{"formula": "cubic CdCs2F6Ni", "sg": "Fm-3m, cubic", "case": "Al_{Cd} center, 1 in 4", "xc": "PBEsol+SOC", "remark": "not the ground state", "total magnetization of the cell [μ_B]": 6.988, "largest single-site spin moment (m_max) [μ_B]": 1.631, "largest orbital moment magnitude on any atom [μ_B]": 0.206}